Calculated properties

According to r2SCAN+U+rVV10, V2OCl4 (C2/m) (remark: the magnetic order is undecided) has a highest magnetic moment on any atom of 2.13 μ_B, a saturation magnetization of 0.33 T, a modulus of the electron spin polarization P(EF) of 100 % and a min(E_non-FM) − EFM of 3 meV per magnetic atom.

At the r²SCAN level, CoNi5GeTe2 (I4mm) shows a highest magnetic moment on any atom of 1.79 μ_B, a saturation magnetization of 0.00 T, a modulus of the electron spin polarization P(EF) of 0.00 % and a min(E_non-FM) − EFM of -14 meV per magnetic atom.

At the r²SCAN level, SrMnO2 (P63mc) shows a highest magnetic moment on any atom of 3.79 μ_B, a saturation magnetization of 0.00 T and a min(E_non-FM) − EFM of -59 meV per magnetic atom.

According to r²SCAN, MoCrB4 (R-3m) has a highest magnetic moment on any atom of 2.16 μ_B, a saturation magnetization of 0.00 T, a modulus of the electron spin polarization P(EF) of 0.00 % and a min(E_non-FM) − EFM of -13 meV per magnetic atom.

At the GGA-PBEsol level, Co8AlSi4 (R-3m) shows a highest magnetic moment on any atom of 1.45 μ_B, a saturation magnetization of 0.53 T, a modulus of the electron spin polarization P(EF) of 35 % and a min(E_non-FM) − EFM of 5 meV per magnetic atom.

At the r²SCAN level, Ca3Ti3Cu4 (P4/mmm) shows a highest magnetic moment on any atom of 1.19 μ_B, a saturation magnetization of 0.00 T, a modulus of the electron spin polarization P(EF) of 0.00 % and a min(E_non-FM) − EFM of -89 meV per magnetic atom.

At the r2SCAN+U level, CaNiScO4 (P21/c) shows a highest magnetic moment on any atom of 1.16 μ_B, a saturation magnetization of 0.15 T and a min(E_non-FM) − EFM of 3 meV per magnetic atom.

At the GGA-PBEsol level, LiFeAs (P4/nmm) shows a highest magnetic moment on any atom of 1.14 μ_B, a saturation magnetization of 0.00 T, a modulus of the electron spin polarization P(EF) of 0.00 % and a min(E_non-FM) − EFM of -31 meV per magnetic atom.

At the r²SCAN level, LaMnPd6 (Fm-3m) shows a highest magnetic moment on any atom of 4.36 μ_B, a saturation magnetization of 0.00 T, a modulus of the electron spin polarization P(EF) of 0.00 % and a min(E_non-FM) − EFM of -29 meV per magnetic atom.

According to r²SCAN, BaV2Sb2 (Pmm2) has a highest magnetic moment on any atom of 1.70 μ_B, a saturation magnetization of 0.00 T and a modulus of the electron spin polarization P(EF) of 0.00 %.

According to GGA-PBEsol, Ca2Nb2O6F (Fd-3m) (remark: the magnetic order is undecided) has a highest magnetic moment on any atom of 0.19 μ_B, a saturation magnetization of 0.08 T, a modulus of the electron spin polarization P(EF) of 82 % and a min(E_non-FM) − EFM of 3 meV per magnetic atom.

According to r²SCAN, VPdGe (I-4m2) has a highest magnetic moment on any atom of 1.85 μ_B, a saturation magnetization of 0.00 T, a modulus of the electron spin polarization P(EF) of 0.00 % and a min(E_non-FM) − EFM of -116 meV per magnetic atom.

At the r²SCAN level, TiNbCrMnNi (Cm) shows a highest magnetic moment on any atom of 3.12 μ_B, a saturation magnetization of 0.32 T and a modulus of the electron spin polarization P(EF) of 8 %.

At the r2SCAN+rVV10 level, Cs3RbCaCr3Br6Cl6 (R-3) shows a highest magnetic moment on any atom of 3.53 μ_B, a saturation magnetization of 0.24 T and a min(E_non-FM) − EFM of 43 meV per magnetic atom.

According to r²SCAN, LuZrFe8B2 (P6/mmm) has a highest magnetic moment on any atom of 2.75 μ_B, a saturation magnetization of 1.27 T, a modulus of the electron spin polarization P(EF) of 17 % and a min(E_non-FM) − EFM of 15 meV per magnetic atom.

At the r²SCAN level, KCu2Cl4F (P21/m) shows a highest magnetic moment on any atom of 0.60 μ_B, a saturation magnetization of 0.00 T and a min(E_non-FM) − EFM of -49 meV per magnetic atom.

According to r²SCAN, Mn7Ge (Imm2) has a highest magnetic moment on any atom of 3.61 μ_B, a saturation magnetization of 0.00 T and a modulus of the electron spin polarization P(EF) of 0.00 %.

At the r2SCAN+rVV10 level, CuAsF5 (P-1) shows a highest magnetic moment on any atom of 0.76 μ_B, a saturation magnetization of 0.00 T and a min(E_non-FM) − EFM of -1 meV per magnetic atom.

At the r2SCAN+rVV10 level, BaZrNbSe5 (C2/m) (remark: the magnetic order is undecided) shows a highest magnetic moment on any atom of 0.24 μ_B, a saturation magnetization of 0.01 T, a modulus of the electron spin polarization P(EF) of 25 % and a min(E_non-FM) − EFM of 3 meV per magnetic atom.

At the r2SCAN+rVV10 level, InMoO4(O2) (C2/c) (remark: the magnetic order is undecided) shows a highest magnetic moment on any atom of 0.31 μ_B, a saturation magnetization of 0.00 T and a min(E_non-FM) − EFM of 0.0 meV per magnetic atom.

At the r²SCAN level, LaTh3Cr8Si8 (P4/mmm) shows a highest magnetic moment on any atom of 3.02 μ_B, a saturation magnetization of 0.00 T, a modulus of the electron spin polarization P(EF) of 0.00 % and a min(E_non-FM) − EFM of -345 meV per magnetic atom.

At the HSE06+D3 level, NiZrSe5 (P21/m) shows a highest magnetic moment on any atom of 0.57 μ_B and a saturation magnetization of 0.00 T.

At the r²SCAN level, Cu2Mg2O3 (Cmm2) shows a highest magnetic moment on any atom of 0.58 μ_B, a saturation magnetization of 0.02 T, a modulus of the electron spin polarization P(EF) of 23 % and a min(E_non-FM) − EFM of -36 meV per magnetic atom.

At the r²SCAN level, FePd2Se2 (Ibam) shows a highest magnetic moment on any atom of 2.75 μ_B, a saturation magnetization of 0.00 T, a modulus of the electron spin polarization P(EF) of 0.00 % and a min(E_non-FM) − EFM of -85 meV per magnetic atom.